DFT results

When the point defect N_O in RhSr2SbO6 in P21/c, #14 (site 4e at 0.32 0.01 0.26) is calculated with HSE06, the (-1/0) CTL above the VBM is 1.56 eV and the (-1/0) CTL below the CBM is 0.47 eV. We ran HSE06 on the Al_La-O_i associate in hexagonal lanthanum sesquioxide in P-3m1, #164 (remark: the host may rearrange around Al_La–O_i(+2)) and found that its net spin moment at charge +2 is 0 Bohr magnetons. When the (1 1 0) facet of rokühnite (FeCl2·2H2O) (H termination above ClO) is calculated with r2SCAN+U+rVV10, the surface energy per unit area is 0.2 J m⁻². When the point defect O_i in Ag2SiO3 (silver metasilicate) in P212121, #19 is calculated with HSE06 (remark: further charges may be stable), the (-1/0) CTL above the VBM is 0.75 eV, the (-1/0) CTL below the CBM is 1.27 eV, the (-2/-1) CTL above the VBM is 1.56 eV and the (-2/-1) CTL below the CBM is 0.46 eV. We ran r2SCAN with HSE06 band edges on the point defect O_i in cuspidine (Ca4Si2O7F2) and found that its unpaired-spin count for q = +2 is 0.00, its unpaired-spin count for q = +1 is 1, its unpaired-spin count for q = 0 is 0.00 and its unpaired-spin count for q = -2 is 0.00. When the point defect Al_Si in ekanite (ThCa2Si8O20) is calculated with r2SCAN with HSE06 band edges, the (-1/0) CTL above the VBM is 1.59 eV and the (-1/0) CTL below the CBM is 5.20 eV. We ran r²SCAN on Bi15YO24 in Pm, #6 and found that its average volume per atom is 17 Å3/atom. When CoEr6Br10(0 1 0) in P-1, #2 (Br termination above Br and Er, from the bulk band edges) is calculated with r2SCAN+rVV10 (remark: 4f levels left out), the ionization energy is 4.0 eV.